First-principles data

## a free-standing (001) film of 4 cation layers cut from polar orthorhombic (Pca21) HfO2, polar axis c, bare, faces named by its polarization as cut
PBEsol on r2SCAN+rVV10 geometries results
remark: not checked against measurements; the film left that phase as it relaxed, and what it became depends on the search
excess energy per surface area (mean of both faces, relative to the crystal): 1.630 J/m²
energy relative to the bulk monoclinic (P21/c) phase: 726.2 meV per cation
vacuum level at the polarization's positive face minus that at its negative face: 0.00 eV

## unsupported (100) nanosheet comprising 2 cationic layers of orthorhombic Pca21-ZrO2, polar direction c, at the film's own equilibrium in-plane lattice, areas of the bulk-truncated cell, no surface passivation
r2SCAN on r2SCAN+rVV10 geometries results
remark: not checked against measurements; the film left that phase as it relaxed, and what it became depends on the search
excess energy per surface area (mean of both faces, relative to the crystal): 0.789 J/m²
energy relative to the bulk monoclinic (P21/c) phase: 683.7 meV per cation
magnitude of the difference between its faces' vacuum levels: 0.00 eV

## unsupported (111) nanosheet comprising 8 cationic layers of orthorhombic Pca21-Hf0.5Zr0.5O2, polarization along the c axis, alternating Hf/Zr layers, bare surfaces
one-shot HSE06 on r2SCAN+rVV10 orbitals and geometries results
remark: not checked against measurements; includes the effect of the field from its faces' net charge
excess energy per surface area (mean of both faces, relative to the crystal): 1.374 J/m²
energy relative to the bulk monoclinic (P21/c) phase: 309.4 meV per cation